Calculated properties

Si4GeSn3 (Cm) (-1% uniaxial strain along [100]) was studied in HSE06, where its calculated energy band gap equals 0.33 eV.
Within HSE12, the barium nickel germanide Ba₂NiGe (R3m, No. 160) is found to have a calculated energy band gap of 0.00 eV.
Within M06-SX, europium disilicide (EuSi₂) (P6/mmm, No. 191) (remark: not the ground state) is found to have a calculated energy band gap of 0.00 eV.
In the lab, MgSe (zinc blende, F-43m) shows a band gap of 4.05 eV (300 K). wurtzite magnesium selenide (P6₃mc, No. 186) was studied in evGW0@PBEsol, where its calculated energy band gap equals 4.28 eV.